Simulation summary

aqueous cleavage of the Si-Si bond of SiH2(OH)-SiH2BH3⁻ (a cluster model of boron-doped silicon) by F⁻, associative attack at 1 molar etchant, with 3 more water molecules included explicitly / ωB97M-V/SMD//B3LYP-D4 (remark: this method missed its lab check; continuum solvation is poor at so high a charge) / electronic energy of the reactant complex relative to the separated reactants -44.4 kJ/mol / electronic energy of the first transition state relative to the separated reactants (Si-F forms) -7.2 kJ/mol / electronic energy of the intermediate relative to the separated reactants (adduct) -18.1 kJ/mol / electronic energy of the second transition state relative to the separated reactants (Si-Si breaks and 2 H transfers) 64.9 kJ/mol / electronic energy of the product complex relative to the separated reactants -127.7 kJ/mol